First-principles data

formula & space group & theory & result \\
\hline
In2SnS & I-42d & r²SCAN & density 5.085 g/cm³; mean distance to the nearest neighbour 2.694 Å; lattice constant a 6.233 Å; lattice constant c 12.79 Å; mean distance from the S site to its 4 nearest neighbours 2.665 Å \\
In2AlGaSbAs3 & Cm & r²SCAN & lowest optical phonon at the zone centre (negative if imaginary) 63.25 cm⁻¹ \\